DFT results

Sr₂IrCoSi₂ (P4̄m2), neutral Ir on the Si site (Ir_Si), 24 atoms per supercell; r²SCAN; mean outward displacement of first-shell atoms from the defect site -0.048 Å; maximum displacement of a host atom from its unrelaxed position 0.091 Å
BaSrPtZn (R3m), neutral Sr-on-Pt antisite, 28-atom cell; r²SCAN; mean outward displacement of first-shell atoms from the defect site 0.266 Å; maximum displacement of a host atom from its unrelaxed position 0.415 Å
Y₂AuZn₃Ga₄ (P4̄m2), neutral Ga-site vacancy (V_Ga) (site 3 of 3), 30 atoms per supercell; r²SCAN; mean outward displacement of first-shell atoms from the defect site -0.530 Å; maximum displacement of a host atom from its unrelaxed position 2.009 Å
HfTa₅C₅ (C2/m), neutral Ta-site vacancy (V_Ta) (site 1 of 3), 33 atoms per supercell; r²SCAN; mean outward displacement of first-shell atoms from the defect site 0.058 Å; maximum displacement of a host atom from its unrelaxed position 0.077 Å
Hf₃Zr₂VN₆ (P4mm), neutral N-site vacancy (v_N) (site 4 of 6), 48 atoms per supercell; r²SCAN (remark: not the ground state); mean outward displacement of first-shell atoms from the defect site 0.046 Å; maximum displacement of a host atom from its unrelaxed position 0.097 Å
ZrMn₂Pd₉ (P4/mmm), neutral Pd-site vacancy (V_Pd) (site 3 of 4), 24 atoms per supercell; GGA-PBEsol; mean outward displacement of first-shell atoms from the defect site -0.038 Å; maximum displacement of a host atom from its unrelaxed position 0.066 Å
AgGeAsO5 (C2/c), neutral Ag vacancy, 32-atom cell; r²SCAN; mean outward displacement of first-shell atoms from the defect site 0.005 Å; maximum displacement of a host atom from its unrelaxed position 0.085 Å
Co3PdNi3 (I4mm), neutral Ni-on-Co antisite (site 1 of 3), 35-atom cell; GGA-PBEsol; mean outward displacement of first-shell atoms from the defect site 0.005 Å; maximum displacement of a host atom from its unrelaxed position 0.007 Å
Y₈SnSb₃Te₄ (R3̄m), neutral Te on the Sb site (Te_Sb), 32 atoms per supercell; r²SCAN; mean outward displacement of first-shell atoms from the defect site 0.048 Å; maximum displacement of a host atom from its unrelaxed position 0.052 Å
Mg3Y3RhCuZn (P3), neutral Rh-on-Mg antisite, 27-atom cell; r²SCAN; mean outward displacement of first-shell atoms from the defect site -0.086 Å; maximum displacement of a host atom from its unrelaxed position 0.194 Å
GaAl3Sb4 (Pm), neutral Al vacancy (site 1 of 3), 32-atom cell; r²SCAN; mean outward displacement of first-shell atoms from the defect site -0.258 Å; maximum displacement of a host atom from its unrelaxed position 0.281 Å
Ca₉In₄N (P1̄), neutral Ca-site vacancy (V_Ca) (13-fold site), 28 atoms per supercell; r²SCAN; mean outward displacement of first-shell atoms from the defect site -0.017 Å; maximum displacement of a host atom from its unrelaxed position 0.310 Å
CoNi₂CuAl₄ (P4mm), neutral Ni-site vacancy (V_Ni) (site 2 of 2), 32 atoms per supercell; r²SCAN; mean outward displacement of first-shell atoms from the defect site -0.056 Å; maximum displacement of a host atom from its unrelaxed position 0.056 Å
Ga₃AlP₂Sb₂ (C2), neutral Sb-site vacancy (V_Sb), 32 atoms per supercell; r²SCAN; mean outward displacement of first-shell atoms from the defect site -0.223 Å; maximum displacement of a host atom from its unrelaxed position 0.701 Å
Ta7NbN4 (P3m1), neutral Ta vacancy (site 6 of 7), 48-atom cell; r²SCAN; mean outward displacement of first-shell atoms from the defect site 0.030 Å; maximum displacement of a host atom from its unrelaxed position 0.070 Å
TiIr₂Cu (P4/mmm), neutral Ti-site vacancy (V_Ti), 32 atoms per supercell; r²SCAN; mean outward displacement of first-shell atoms from the defect site -0.037 Å; maximum displacement of a host atom from its unrelaxed position 0.054 Å
Pd₆AgBi (P4/mmm), neutral Bi-site vacancy (V_Bi), 32 atoms per supercell; r²SCAN; mean outward displacement of first-shell atoms from the defect site -0.067 Å; maximum displacement of a host atom from its unrelaxed position 0.070 Å
ZrCu₇Al₅ (Cm), neutral Zr on the Al site (Zr_Al) (next to 5 Al, 8 Cu and 1 Zr), 26 atoms per supercell; r²SCAN; mean outward displacement of first-shell atoms from the defect site 0.049 Å; maximum displacement of a host atom from its unrelaxed position 0.137 Å
Ba₂Zr₃O₈ (C2/m), neutral Ba-site vacancy (V_Ba), 26 atoms per supercell; r²SCAN; mean outward displacement of first-shell atoms from the defect site 0.173 Å; maximum displacement of a host atom from its unrelaxed position 0.298 Å
MgAg2AsS4 (I-4), neutral As vacancy, 32-atom cell; r²SCAN; mean outward displacement of first-shell atoms from the defect site -0.142 Å; maximum displacement of a host atom from its unrelaxed position 0.869 Å
K4Ta3NbO12 (Im-3m), neutral O vacancy (next to 2 Ta), 40-atom cell; r²SCAN; mean outward displacement of first-shell atoms from the defect site 0.066 Å; maximum displacement of a host atom from its unrelaxed position 0.068 Å
Cu₇Zn (Fm3̄m), neutral Zn-site vacancy (V_Zn), 32 atoms per supercell; r²SCAN; mean outward displacement of first-shell atoms from the defect site -0.044 Å; maximum displacement of a host atom from its unrelaxed position 0.044 Å
CsRbC2 (Pnma), neutral Cs-on-Rb antisite, 32-atom cell; r²SCAN; mean outward displacement of first-shell atoms from the defect site 0.088 Å; maximum displacement of a host atom from its unrelaxed position 0.127 Å
ScPdAuZn (F-43m), neutral Au-on-Pd antisite, 32-atom cell; r²SCAN; mean outward displacement of first-shell atoms from the defect site 0.025 Å; maximum displacement of a host atom from its unrelaxed position 0.030 Å
ZnVAlO₄ (Imma), neutral vanadium on the Zn site, 28 atoms per supercell; r²SCAN; mean outward displacement of first-shell atoms from the defect site -0.044 Å; maximum displacement of a host atom from its unrelaxed position 0.057 Å
Ba₄GeP (P4/mmm), neutral Ge-site vacancy (V_Ge), 24 atoms per supercell; r²SCAN; mean outward displacement of first-shell atoms from the defect site 0.121 Å; maximum displacement of a host atom from its unrelaxed position 0.122 Å
Sn4S4Se3Te (Pm), neutral S vacancy (site 4 of 4), 24-atom cell; r2SCAN+D3(BJ); mean outward displacement of first-shell atoms from the defect site 0.041 Å; maximum displacement of a host atom from its unrelaxed position 0.625 Å
Mg₆Ag₂Ga (P3̄m1), neutral Ag-site vacancy (V_Ag), 36 atoms per supercell; r²SCAN; mean outward displacement of first-shell atoms from the defect site -0.020 Å; maximum displacement of a host atom from its unrelaxed position 0.305 Å
Nb3Mo3Al2C4 (P3m1), neutral C vacancy (site 4 of 4), 48-atom cell; r²SCAN; mean outward displacement of first-shell atoms from the defect site -0.046 Å; maximum displacement of a host atom from its unrelaxed position 0.080 Å
Sc3RhGa2 (P4/mmm), neutral Sc-on-Rh antisite, 24-atom cell; r²SCAN; mean outward displacement of first-shell atoms from the defect site 0.119 Å; maximum displacement of a host atom from its unrelaxed position 0.153 Å
PtGeS2Se (C2/m), neutral S vacancy (2-fold site), 30-atom cell; r2SCAN+rVV10; mean outward displacement of first-shell atoms from the defect site -0.175 Å; maximum displacement of a host atom from its unrelaxed position 0.227 Å
MgRh₂NiN (P4/mmm), neutral Mg-site vacancy (V_Mg), 30 atoms per supercell; r²SCAN; mean outward displacement of first-shell atoms from the defect site -0.054 Å; maximum displacement of a host atom from its unrelaxed position 0.087 Å